DFT results

| compound | system | method | remark | vacuum level at the polarization's positive face minus that at its negative face [eV] |
|---|---|---|---|---|
| a free-standing (011) film of 8 cation layers cut from polar orthorhombic (Pca21) HfO2 | polar axis c, 1×2 cell, with 1 × (OH⁻ added on the positive face and H⁺ added on the negative face) per 74 Å² cell | r²SCAN on r²SCAN+rVV10 geometries | not checked against measurements; sensitive to the arrangement of H | -0.39 |